Calculated properties

At the PBEsol level, ordered Ta₀.₅Nb₀.₅P (Pmm2, No. 25) shows a lowest zone-center optical phonon frequency (negative if imaginary) of 83.06 1/cm. According to PBEsol, Ga₅N₂Sb₃ (Imm2, No. 44) has a lowest zone-center optical phonon frequency (negative if imaginary) of -39.59 1/cm. According to PET-MAD-S 1.6 (machine-learned potential), Y₄ScN₅ (I4/m, No. 87) has a lowest zone-center optical phonon frequency (negative if imaginary) of -59.47 1/cm. According to r²SCAN, Cd₂Rb₂SSe₂ (C2/m, No. 12) has a lowest zone-center optical phonon frequency (negative if imaginary) of 33.14 1/cm, a mean high-frequency relative permittivity of 4.599 and a n_avg (long-wavelength limit, mean over directions) of 2.145. At the r²SCAN level, Al₄AgMg (C2/m, No. 12) ((001) plane strained biaxially by +2.4%) shows a lowest zone-center optical phonon frequency (negative if imaginary) of 77.72 1/cm. At the PBEsol level, ordered FeAl₁.₅Ga₀.₅ (C2, No. 5) ((001) plane strained biaxially by +1%) shows a lowest zone-center optical phonon frequency (negative if imaginary) of 106.9 1/cm. According to MACE-MPA-0 (machine-learned potential), Al₄TiAg₃ (P4/mmm, No. 123) (at the lattice parameters of Ag₃CoAl₄) has a lowest zone-center optical phonon frequency (negative if imaginary) of 56.51 1/cm. According to r²SCAN, ordered Sn₁.₅Ge₁.₅N₄ (R3̄m, No. 166) has a lowest zone-center optical phonon frequency (negative if imaginary) of 134.1 1/cm, a mean phonon thermal conductivity κ_ph at a temperature of 300 K of 30.21 W m-1 K-1, a lattice thermal conductivity κ_⊥ (normal to c) at 300 K of 27.55 W m-1 K-1, a lattice thermal conductivity in the c direction at 300 K of 35.54 W m-1 K-1 and a directionally averaged lattice thermal conductivity at 300 K without isotope scattering of 31.64 W m-1 K-1. According to HSE06, ScCu5 (F-43m) has a lowest zone-center optical phonon frequency (negative if imaginary) of 84.70 1/cm. At the PET-OMAD-S (machine-learned potential) level, SrIrGe2 (R-3m) (+2.25% biaxial strain in the (0001) plane, other dimensions held) shows a lowest zone-center optical phonon frequency (negative if imaginary) of 65.14 1/cm. According to r²SCAN, Rb2TeBr4I2 (C2/m) has a lowest zone-center optical phonon frequency (negative if imaginary) of 23.05 1/cm, a mean high-frequency relative permittivity of 4.055 and a n_avg (long-wavelength limit, mean over directions) of 2.014. At the PET-OMat-S (machine-learned potential) level, Al₄MgAs₄Se (R3m, No. 160) shows a lowest zone-center optical phonon frequency (negative if imaginary) of 41.99 1/cm. At the HSE06 level, RhIn2 (Fm-3m) shows a lowest zone-center optical phonon frequency (negative if imaginary) of 143.3 1/cm. At the PBEsol level, ordered GeS₀.₅Se₀.₂₅Te₀.₂₅ (Cm, No. 8) (P = 1 GPa) shows a lowest zone-center optical phonon frequency (negative if imaginary) of 58.39 1/cm. According to optPBE-vdW, Ni₄AgNb (F4̄3m, No. 216) has a lowest zone-center optical phonon frequency (negative if imaginary) of 92.42 1/cm. According to r²SCAN, Pd₂CaP₄ (I4/mmm, No. 139) (at the lattice parameters of BaPd₂P₄) has a lowest zone-center optical phonon frequency (negative if imaginary) of 18.60 1/cm. According to MACE-MPA-0 (machine-learned potential), MgGeP₂ (I4̄2d, No. 122) (strained +1.5% in shear between [100] and [001]) has a lowest zone-center optical phonon frequency (negative if imaginary) of 104.9 1/cm. According to r²SCAN, W2AlC (P63/mmc) (-1.5% biaxial strain in the (10-10) plane) has a lowest zone-center optical phonon frequency (negative if imaginary) of 59.39 1/cm. According to PBEsol, SrCs₂I₃Cl (Immm, No. 71) has a lowest zone-center optical phonon frequency (negative if imaginary) of -28.79 1/cm, a mean high-frequency relative permittivity of 2.996 and a n_avg (long-wavelength limit, mean over directions) of 1.731. At the HSE06 level, SrCu2Al3 (P6/mmm) shows a lowest zone-center optical phonon frequency (negative if imaginary) of 103.0 1/cm. At the PET-OMat-S (machine-learned potential) level, Ir₃CoSb₄Te₄ (R3, No. 146) (+2.4% (0001) biaxial strain, out-of-plane dimension fixed) shows a lowest zone-center optical phonon frequency (negative if imaginary) of 82.82 1/cm. According to r²SCAN, BaAgSb (P63/mmc) has a lowest zone-center optical phonon frequency (negative if imaginary) of 55.21 1/cm. At the PBEsol level, Rh₂TaB₄ (Immm, No. 71) shows a lowest zone-center optical phonon frequency (negative if imaginary) of 116.2 1/cm. According to PBEsol, AlB₂P₂Sb (P3m1, No. 156) has a lowest zone-center optical phonon frequency (negative if imaginary) of 92.52 1/cm. At the PBEsol level, SnHgAg₂Se₂Te₂ (Fmm2, No. 42) shows a lowest zone-center optical phonon frequency (negative if imaginary) of 17.44 1/cm, a mean phonon thermal conductivity κ_ph at a temperature of 300 K of 0.721 W m-1 K-1 and a directionally averaged lattice thermal conductivity at 300 K without isotope scattering of 0.722 W m-1 K-1. According to SG4, Os₂YP₂ (I4/mmm, No. 139) has a lowest zone-center optical phonon frequency (negative if imaginary) of 56.22 1/cm. According to PET-MAD-S 1.6 (machine-learned potential), Al₆GaBN₈ (F4̄3m, No. 216) has a lowest zone-center optical phonon frequency (negative if imaginary) of 194.1 1/cm, a mean phonon thermal conductivity κ_ph at a temperature of 300 K of 38.94 W m-1 K-1 and a directionally averaged lattice thermal conductivity at 300 K without isotope scattering of 39.83 W m-1 K-1. At the SevenNet-l3i5 (machine-learned potential) level, BaCaAu2Ag2 (P-3m1) shows a lowest zone-center optical phonon frequency (negative if imaginary) of 40.10 1/cm. At the MACE-MPA-0 (machine-learned potential) level, CdAgCsO₂ (C2/m, No. 12) shows a lowest zone-center optical phonon frequency (negative if imaginary) of 21.70 1/cm. At the HSE06 level, LiYNiSi (F-43m) shows a lowest zone-center optical phonon frequency (negative if imaginary) of 167.5 1/cm. According to r²SCAN, alpha-PtTi has a lowest zone-center optical phonon frequency (negative if imaginary) of 70.52 1/cm. According to PBEsol, CuMoTiHf (P4mm, No. 99) (at the lattice parameters of HfTiMoPd) has a lowest zone-center optical phonon frequency (negative if imaginary) of 101.7 1/cm.